Simulation summary

ReZn15Sn16Sb16P16 (P1) by r²SCAN+rVV10 -> density 5.42 g/cm^3, energy relative to competing phases 71 meV atom⁻¹, crystal binding energy relative to isolated atoms 3.08 eV per atom, D(E_F) 0.14 per eV per atom
barium chromium molybdenum oxide (Ba2CrMoO6) (I4/mmm) by r²SCAN+U -> V/N 12.9 Å³/atom
Cs2NiFe(CN)6 (Fm-3m) by r²SCAN+rVV10 -> compression modulus 68 GPa
zirconium chloride (ZrCl) (R-3m) by r²SCAN+rVV10 -> density 4.66 g/cm^3, energy relative to competing phases -57 meV atom⁻¹, crystal binding energy relative to isolated atoms 5.23 eV per atom, D(E_F) 0.23 per eV per atom
lanthanum cadmium aluminum sulfide (La3CdAlS7) (P6_3) by r2SCAN meta-GGA -> compression modulus 57 GPa
Zr3GeO (Cmcm), (1 3 2) face by r2SCAN meta-GGA -> specific surface energy 1.78 J/m²
KCuZrSe3 (Cmcm), temperature: 300 by r2SCAN meta-GGA -> c-axis phonon thermal conductivity κ_ph at T = 300 K (Boltzmann transport equation, r²SCAN meta-GGA) 2.01 W/mK
barium yttrium oxide (Ba5YO6) (C2/m) by r2SCAN meta-GGA -> magnetic moment per atom 0.00 Bohr magnetons per atom
calcium lead telluride (CaPb15Te16) (Im-3m), (2 1 1) face by r2SCAN meta-GGA -> specific surface energy 0.33 J/m²
Cu6Zn3Si (P21/m) by r2SCAN meta-GGA -> compression modulus 141 GPa
gadolinium yttrium oxide (Gd3YO6) (Ia-3) by HSE06 hybrid DFT -> V/N 15.5 Å³/atom
rubidium tin oxide (Rb2Sn3O7) (P-1) by G₀W₀@r²SCAN -> calculated difference between the direct and fundamental G0W0 band gaps without excitonic effects 0.02 eV